First-principles data

BaNiO3 [P63mc] by PBEsol => ΔE_f -1.78 eV atom⁻¹
CdPb₂S₂Se [P1] by MACE-MPA-0 (machine-learned potential) => ΔE_f -0.53 eV atom⁻¹
Mg₅CdTe₆ [Cm] by SevenNet-l3i5+D3(BJ) (machine-learned potential) => ΔE_f -0.73 eV atom⁻¹
Ni₄TiMg₃ [P4/mmm] by BEEF-vdW (remark: doubtful: it includes the strain energy of another functional's geometry) => ΔE_f -0.25 eV atom⁻¹
Cu₅ZrSc₄ [P4/mmm] by r2SCAN => ΔE_f -0.24 eV atom⁻¹
Zr₂SrBaO₆ [Imm2] by MACE-MPA-0 (machine-learned potential) => ΔE_f -3.38 eV atom⁻¹
Re₈ZrHf₃ [P3m1] by vdW-DF-C09 (remark: doubtful: it includes the strain energy of another functional's geometry) => ΔE_f -0.36 eV atom⁻¹
RhPtNi2Ge2 [P4mm] by r2SCAN => ΔE_f -0.42 eV atom⁻¹
CdBaAsF [P4/nmm] by r2SCAN (remark: doubtful: it includes the strain energy of another functional's geometry) => ΔE_f -2.10 eV atom⁻¹
K₂SbBr₅ [C2] by PET-OMAD-S (machine-learned potential) => ΔE_f -1.28 eV atom⁻¹
InAlIr₂O₈ [P1̄] by MACE-MPA-0 (machine-learned potential) => ΔE_f -1.48 eV atom⁻¹
Ag₃RbSe₂ [C2/m] by r2SCAN => ΔE_f -0.52 eV atom⁻¹
LiAlSiGeO6 [P2] by PBEsol => ΔE_f -2.51 eV atom⁻¹
TiRu3P2 [Pmc21] by r²SCAN+D3(BJ)-ATM => ΔE_f -0.86 eV atom⁻¹
AlPtBa₂ [R3m] by PET-MAD-S 1.6 (machine-learned potential) => ΔE_f -0.73 eV atom⁻¹
RhTa [P2/m] by PET-MAD-S 1.6 (machine-learned potential) => ΔE_f -0.47 eV atom⁻¹